Task: estimate the DFT (r2SCAN) result for a $\mathrm{Si_{Ga}}$ center in chalcopyrite CuGaSe$_2$ (I$\bar{4}$2d) (25% Si-doped).
Answer: unit cell dimension a 5.626 Å, cell parameter along the c axis 11.14 Å, mean dopant-site bond length (CN = 4) 2.461 Å and per-atom volume change ΔV/V$_0$ 0.943 %

Task: estimate the SOGGA result for monoclinic CsThS$_2$F (P2$_1$/m) (remark: doubtful).
Answer: hole conductivity effective mass (directional harmonic mean) 1.425 m₀

Q: What does DFT-PBEsol give for monoclinic Cu$_2$HgIn$_2$S$_5$ (Cm)?
A: The bulk modulus is 72 GPa.

Q: What does r2SCAN+D3(BJ)-ATM give for the tetragonal ScV$_2$Ga$_4$ (1 0 1) surface (I4/mmm) (film 4.0 angstroms in thickness) (remark: doubtful: it includes the strain energy of another functional's geometry)?
A: The surface energy γ is 1.8 J m-2.

Task: estimate the DFT (r2SCAN) result for SnAg₂BeTe₄(100) (I4̄2m) (film thickness 9.1 Å).
Answer: surface energy γ 0.5 J m-2

Q: What does BLYP give for the tetragonal VSn (0 0 1) surface (I4/mmm) (film 14.8 angstroms in thickness)?
A: The average DOS within approximately ±0.2 eV of the Fermi level is 0.640 states/eV per atom.

Task: estimate the hybrid DFT (HSE06) result for the rhombohedral Ti$_3$AgS$_6$ (11$\bar{2}$0) surface (R$\bar{3}$) (film 8.8 angstroms in thickness) (remark: doubtful: it includes the strain energy of another functional's geometry).
Answer: surface energy γ 0.4 J m-2

Q: What does r2SCAN+SOC give for the hexagonal Ti$_5$In (10$\bar{1}$0) surface (P$\bar{6}$2m) (film 17.5 angstroms in thickness)?
A: The WF is 3.1 eV.